DFT results

hydroxylated (101) face of α-cristobalite SiO2 with 4.9 OH nm⁻² present as single silanols, band of the O-H stretch of OH bonded to Zr (one mode per cell) at the reacting site after the step Zr-O-H* + HfCl4 → Zr-O-HfCl3* + HCl (earlier: ZrCl4 binds at O-H and loses Cl as HCl, then H2O replaces the grafted group's Cl with OH, releasing HCl (three times)), lateral cell size 1.6 nm²
functional: PBEsol
remark: not checked against measurements; the product may have lower forms; rough, from few k-points
integrated IR absorption intensity per cell, summed over both in-plane polarisations: 170 km/mol